## CH₃CNHCH adsorbed on the Rh(111) surface
rev-vdW-DF2 results
shortest bond from adsorbate C to surface Rh: 1.93 Å
C-H bond length within the adsorbate: 1.10 Å
longest C-N bond length within the adsorbate: 1.42 Å
N-H bond length within the adsorbate: 1.03 Å
C-C bond length within the adsorbate: 1.49 Å